DFT results

Q: What does hybrid DFT (HSE06) give for Al5P2SbAs2 (space group C2) (remark: doubtful: it includes the strain energy of another functional's geometry)?
A: The ΔH_mix relative to Al5P2As3 (C2) and Al5P2Sb3 (C2) is 9.609 meV atom⁻¹.